DFT results

formula, case, functional, remark, result
"C replacing O, plus added H, near the interface of an amorphous HfO2 layer on amorphous InGa3Zn2O8", 0.1 Å into the a-HfO2 from interface 1, r2SCAN meta-GGA, one site in one model; includes a wider rearrangement of the stack; the passivant doesn't stay bonded at the defect; not checked against measurements, "passivation reaction energy at the midgap Fermi level of amorphous InGa3Zn2O8, chemical potential set by H2 molecules (negative if exothermic) -0.92 eV"
"nitrogen dangling bond with three Ga neighbours plus an added H atom, near the interface of a HfO2 on GaN(0001) stack", "HfO2/GaN interface 2, nitrogen-polar (000-1) orientation of the GaN, 1.3 Å into the GaN", HSE06 hybrid DFT, one site in one model; a lower structure may be missing; not checked against measurements, "reaction energy ΔE of passivation by atom exchange with H2 molecules, for a Fermi level in the middle of the GaN band gap (ΔE < 0 if exothermic) -1.87 eV"
an N dangling bond (backed by two Si) with added H near the interface of Si3N4 on Si(001), 0.6 Å into the Si from interface 1, HISS, one site in one model; a lower structure may be missing; the same calculation in HSE06 missed its lab check, "reaction energy ΔE for passivation with a reservoir of H2 molecules (Fermi level in the middle of the silicon band gap, negative when exothermic) -1.72 eV"
V_O–H complex near the a-Al2O3/β-Ga2O3(-201) interface, 0.7 Å into the a-Al2O3 from interface 2, r2SCAN meta-GGA, one site in one model; a lower structure may be missing; the passivant doesn't stay bonded at the defect; its depth differs with its charge; not checked against measurements, passivation reaction energy (negative if exothermic) exchanging atoms with H2 molecules (Fermi level at mid-gap of β-Ga2O3) -1.70 eV
V_N carrying 2 extra H atoms near the Al2SiO5/GaN(0001) heterointerface, "Al2SiO5/GaN interface 1, gallium-polar (0001) orientation of the GaN, 1.5 Å into the GaN", HISS, one site in one model; the defect moves or rebonds away from this site; includes a wider rearrangement of the stack; not checked against measurements, "reaction energy ΔE of passivation by atom exchange with H2 molecules, for a Fermi level in the middle of the GaN band gap (ΔE < 0 if exothermic) 1.15 eV"
Ga vacancy with added 2 H near the interface of pseudomorphic Al0.25Ga0.75N on GaN(0001), "4.2 Å into the Al0.25Ga0.75N from interface 1, the Ga face, (0001), of GaN against Al0.25Ga0.75N", HISS, one site in one model; not checked against measurements, "reaction energy ΔE of passivation by atom exchange with H2 molecules, for a Fermi level in the middle of the GaN band gap (ΔE < 0 if exothermic) -5.35 eV"
a Si dangling bond (backed by two Si and one O) with added H near the interface of HfSiO4 on Si(001), "0.6 Å into the Si from interface 2, the lower (001) face of Si against HfSiO4", HISS, one site in one model; a lower structure may be missing; the same calculation in HSE06 missed its lab check, "reaction energy ΔE for passivation with a reservoir of H2 molecules (Fermi level in the middle of the silicon band gap, negative when exothermic) -1.32 eV"
V_Al with 3 added H near the a-Al2O3/a-InGaZnO4 interface, 1.8 Å into the a-Al2O3 from interface 1, r2SCAN meta-GGA, one site in one model; includes a wider rearrangement of the stack; not checked against measurements, "passivation reaction energy at the midgap Fermi level of amorphous InGaZnO4, chemical potential set by H2 molecules (negative if exothermic) -6.85 eV"
"near-interface Si dangling bond (back bonds to two Si, one O) with H added, Hf0.5Zr0.5O2/SiO2 on Si(001)", "depth 0.6 Å in the Si, upper (001) face against SiO2, interface 1", HISS, one site in one model; a lower structure may be missing; the same calculation in HSE06 missed its lab check, "reaction energy ΔE for passivation with a reservoir of H2 molecules (Fermi level in the middle of the silicon band gap, negative when exothermic) -1.33 eV"
"a Si dangling bond (backed by one Ge, one O and one Si) with added H near the interface of SiO2 on Si0.5Ge0.5(001) strained to Si", 0.7 Å into the Si0.5Ge0.5 from interface 2, HSE06 hybrid DFT, one site in one model; a lower structure may be missing; this method missed its lab check, "reaction energy ΔE of passivation by atom exchange with H2 molecules, for a Fermi level in the middle of the Si0.5Ge0.5 band gap (ΔE < 0 if exothermic) -1.05 eV"
an O vacancy with added H near the interface of amorphous Al2O3 on amorphous SiO2, 0.5 Å into the amorphous SiO2 from interface 1, r2SCAN meta-GGA, one site in one model; an unsure charge correction; not checked against measurements, "passivation reaction energy at the midgap Fermi level of amorphous Al2O3, chemical potential set by H2 molecules (negative if exothermic) -0.77 eV"
H-decorated C_Si near the interface of SiO2 on 4H-SiC(11-20), 2.3 Å into the 4H-SiC from interface 1, r2SCAN meta-GGA, one site in one model; not checked against measurements, "passivation reaction energy referenced to H2 molecules, with the Fermi level at midgap of 4H-SiC (negative = exothermic) 0.31 eV"
O vacancy with added H near the amorphous ZrO2/amorphous SiO2 interface, 0.3 Å into the a-ZrO2 from interface 1, r2SCAN meta-GGA, one site in one model; a lower structure may be missing; not checked against measurements, "passivation reaction energy at the midgap Fermi level of amorphous ZrO2, chemical potential set by H2 molecules (negative if exothermic) -0.45 eV"
"C replacing O, plus added H, near the interface of an amorphous HfO2 layer on amorphous InGaZnO4", 3.7 Å into the a-InGaZnO4 from interface 2, HSE06 hybrid DFT, one site in one model; includes a wider rearrangement of the stack; an unsure charge correction; the passivant doesn't stay bonded at the defect; its depth differs with its charge; not checked against measurements, "passivation reaction energy at the midgap Fermi level of amorphous InGaZnO4, chemical potential set by H2 molecules (negative if exothermic) -1.41 eV"
V_O + 2 H near the m-HfO2(001)/a-SiO2 interface, "2.5 Å from interface 1, on the monoclinic HfO2 side", HISS, one site in one model; not checked against measurements, passivation reaction energy (negative if exothermic) exchanging atoms with H2 molecules (Fermi level at mid-gap of monoclinic HfO2) -1.38 eV
P_Si–H complex near the Si(001)/Al2O3 interface, "depth 3.2 Å in the Si, upper (001) face against Al2O3, interface 1", r2SCAN meta-GGA, one site in one model; includes a wider rearrangement of the stack; the passivant doesn't stay bonded at the defect; not checked against measurements, "reaction energy ΔE for passivation with a reservoir of H2 molecules (Fermi level in the middle of the silicon band gap, negative when exothermic) 0.67 eV"
Si on Ga's site with added H near the interface of Si3N4 on the polar faces of GaN, "Si3N4/GaN interface 1, gallium-polar (0001) orientation of the GaN, 0.8 Å into the GaN", r2SCAN meta-GGA, one site in one model; its depth differs with its charge; not checked against measurements, "reaction energy ΔE of passivation by atom exchange with H2 molecules, for a Fermi level in the middle of the GaN band gap (ΔE < 0 if exothermic) -0.70 eV"
"•N≡Si2Ga dangling bond with an added H, near the interface of Si3N4 on polar-face Al0.25Ga0.75N", "1.1 Å inside a-Si3N4, from interface 1, the metal face (0001) of Al0.25Ga0.75N against Si3N4", HSE06 hybrid DFT, one site in one model; a lower structure may be missing; not checked against measurements, "reaction energy ΔE of passivation by atom exchange with H2 molecules, for a Fermi level in the middle of the Al0.25Ga0.75N band gap (ΔE < 0 if exothermic) -1.81 eV"
V_Si + 4 H near the Si2N2O/Si(001) interface, "d_int = 3.5 Å (in Si, from interface #1)", r2SCAN meta-GGA, one site in one model; a broken-symmetry spin state; not checked against measurements, "reaction energy ΔE for passivation with a reservoir of H2 molecules (Fermi level in the middle of the silicon band gap, negative when exothermic) -3.62 eV"
complex of added hydrogen and a trivalent carbon center (back-bonded to three Si) near the interface in Al2O3-covered 4H-SiC(0001), "depth 1.0 Å in the 4H-SiC, Al2O3 on C-face (000-1), interface 2", r2SCAN meta-GGA, one site in one model; a lower structure may be missing; a lower state of another sort isn't counted; the same calculation in HSE06 missed its lab check, "passivation reaction energy referenced to H2 molecules, with the Fermi level at midgap of 4H-SiC (negative = exothermic) -1.60 eV"
P on Si's site with added H near the interface of SiO2 on Si(001), 7.8 Å into the Si from interface 1, HISS, one site in one model; the passivant doesn't stay bonded at the defect; not checked against measurements, "reaction energy ΔE for passivation with a reservoir of H2 molecules (Fermi level in the middle of the silicon band gap, negative when exothermic) 1.36 eV"